S4N2 (space group P42nm) by r2SCAN+D4 → formation energy 0.4 eV per atom
LiCuO2 (space group P42/mmc) by r2SCAN → formation energy -1.2 eV per atom
YMg2NbO6 (space group R3) by r2SCAN → formation energy -3.2 eV per atom
NaNiInF6 (space group P321) by r2SCAN+U → formation energy -2.7 eV per atom